DFT results

With r2SCAN, we obtain for Ni₃Pt₅ in P4/mmm a net magnetization of 0.58 μ_B/atom.
Calculations on TiMnPt₁₄ in P4/mmm with r2SCAN yield a net magnetization of 0.00 μ_B/atom.
Calculations on rubidium sesquioxide (Rb₄(O₂)₃) in P1 with r2SCAN yield a net magnetization of 0.10 μ_B/atom.
Calculations on V4MnRu5 in P4/mmm with r2SCAN yield a net magnetization of 0.61 μ_B/atom.
Calculations on KCaNpBr₆ in P3̄1c with r2SCAN+U yield a net magnetization of 0.44 μ_B/atom.
Calculations on Co₂Ga₂Sn in P3̄m1 with r2SCAN yield a net magnetization of 0.00 μ_B/atom.
With r2SCAN+U, we obtain for La2NiSnO6 in P21/c a net magnetization of 0.00 μ_B/atom.
Calculations on RhSnRuO₆ in P4₂nm with r2SCAN yield a net magnetization of 0.12 μ_B/atom.
With r2SCAN+U, we obtain for CuOsF₆ in P1̄ a net magnetization of 0.00 μ_B/atom.
With r2SCAN+rVV10, we obtain for Rb₃Ce₃PuS₈ in R3̄m a net magnetization of 0.47 μ_B/atom.
Calculations on KMgRuCl₆ in P312 with r2SCAN+rVV10 yield a net magnetization of 0.00 μ_B/atom.
With r2SCAN, we obtain for PuGa₆ in P4/nbm a net magnetization of 0.00 μ_B/atom.